{"compound": "Hf2ZrTiSe8", "space_group": "P-3m1", "system": "Bi substituting for Se (site 3 of 4), 12.5% Bi", "method": "r²SCAN+D3(BJ)", "cell parameter a [Å]": 3.674, "cell parameter along the c axis [Å]": 25.54, "⟨dNN⟩ (dopant site, 3-fold coordination) [Å]": 3.148, "relative change in volume per atom [%]": 1.969}